Crystal & Symmetry & Theory & Remark & E$_{form}$ [eV/atom] \\
\hline
ordered NbTe$_{1.5}$Se$_{1.5}$ & #6 & rev-vdW-DF2 & - & -0.48 \\
Mg$_2$Zn$_3$S$_2$Te$_3$ & #160 & DFT-LDA & doubtful: it includes the strain energy of another functional's geometry & -0.67 \\